Q: What does r2SCAN+rVV10 give for a C atom (in C5O5W; bonded to O and W, and to Ru of the surface) of reacted W(CO)6 (split into C5O5W (on Ru) and CO (on Ru)) on bare Ru(0001) slab (surface coverage 0.99 nm⁻²) (remark: other products may be lower)?
A: The length of the C–O bond is 1.21 Å, the length of the C–W bond is 2.09 Å, the interatomic distance of the C-Ru bond (adsorbate to substrate) is 2.06 Å and the z − z(top heavy atom of the adsorbate-free surface) is 1.9 Å.

Task: estimate the PBEsol result for PbSnO$_{3}$ with the perovskite structure (R3c phase, no external stress, a ≤ b ≤ c in pseudocubic notation) (remark: the same calculation in r2SCAN+rVV10 missed its lab check; the cell is polar, so this may be a frozen ferroelectric's response).
Answer: soft TO mode frequency for E ∥ a 64 cm^-1, polar soft-mode frequency ω$_{SM}$ along b 63 cm^-1, soft phonon frequency for polarization along c 63 cm^-1, Δε$_{soft}$/ε$_{ion}$ along a 0.26, proportion of the ionic dielectric response along b arising from the soft phonon 0.19 and soft-mode fraction of the ionic dielectric constant along c 0.19

Q: What does ωB97X-D3(BJ) give for gaseous GeCl2 (name: germanium dichloride)?
A: The harmonic frequency 1 of 3 (lowest to highest) is 165 cm^-1, the harmonic frequency 2 of 3 (lowest to highest) is 400 cm^-1 and the harmonic frequency 3 of 3 (lowest to highest) is 423 cm^-1.

Q: What does ωB97M-V//ωB97X-D3(BJ) give for the gas-phase dissociative ionization e⁻ + ZnMeI → ZnI⁺ + CH3 + 2 e⁻ (remark: not checked against measurements)?
A: The E$_{th}$ (thermochemical, 0 K) is 11.37 eV.

Q: What does r2SCAN+rVV10 give for the reaction [C4H9S]* + MoO2Cl2 → Cl* + [C4H9S]MoO2Cl at a full inhibitor layer of butanethiol (bound by BuSH + OH* → C4H9S* + H2O; 4.1 per nm²) on amorphous WO$_{3}$ with 4.1 × 10¹⁴ OH/cm² (model of W native oxide) (1.46 nm² surface unit cell) (remark: not checked against measurements; from a constrained structure, not a true saddle; one patch of a glass that a learned potential made)?
A: The transition-state level, with the zero of energy at the separated reactants is 0.78 eV and the transition-state energy relative to the adsorbed state is 1.58 eV.

Q: What does PBEsol give for the band of the C-Si stretch of SiH bonded to C and two Cl (mixed with the skeletal bend at C bonded to four Si; one mode per cell) at the reacting site after the step SiH2Cl2(g) → SiHCl2* + H* (at the two atoms of one dimer (bare Si and bare C)) on pristine Si(001)(2×1) (2.4 nm² supercell) (remark: the product may have lower forms)?
A: The average interatomic distance in the bonds that stretch is 1.858 Å.

Task: estimate the transition-state theory on r2SCAN+rVV10 (no better than guessing on published processes) result for the initial uptake of SiH3(NSi2H6) with no inhibitor on bare TiN(100) versus amorphous Si3N4 with 4.3 NH2 and 4.3 NH per nm² (precursor at 10 Pa) (remark: this method missed its lab check on sticking probabilities; first steps on ideal surfaces, not a film's selectivity; one patch of a glass that a learned potential made; the slab has a lower form; this approach missed its lab check on selectivity; uptake on Si3N4 may be too low; uptake on TiN(100) may be too high).
Answer: base-10 logarithm of the TiN(100)-to-Si$_{3}$N$_{4}$ uptake rate ratio at 150 °C 9.0, base-10 logarithm of the TiN(100)-to-Si$_{3}$N$_{4}$ uptake rate ratio at 250 °C 8.3 and base-10 logarithm of the TiN(100)-to-Si$_{3}$N$_{4}$ uptake rate ratio at 350 °C 7.7

Q: What does RPBE + transition-state theory with a kT/h prefactor give for a •N≡Ga3 center near the SiO₂ interface with polar Al₀.₂₅Ga₀.₇₅N surfaces (0.9 Å into the Al0.25Ga0.75N from interface 2, the N face, (000-1), of Al0.25Ga0.75N against SiO2, total charge 0, reaction: N• + H2 → N-H + H) (remark: one path at one site in one model; a route with other bond changes is lower; a higher saddle may be missing; not checked against measurements)?
A: The log₁₀ of the forward reaction rate (s⁻¹) including zero-point energy at 125 °C is -4.8, the log₁₀ of the forward reaction rate (s⁻¹) including zero-point energy at 400 °C is 2.7, the log10 of the ZPE-corrected reverse rate constant in s⁻¹ at 125 °C is -6.6 and the log10 of the ZPE-corrected reverse rate constant in s⁻¹ at 400 °C is 1.6.